{"compound": "cadmium indium fluoride CdIn2F4", "space_group": "I4/mmm", "method": "rev-vdW-DF2", "vacuum level difference across the freestanding monolayer [eV]": 0.00, "electron affinity (E_vac − E_CBM) of a single layer in vacuum [eV]": 3.405}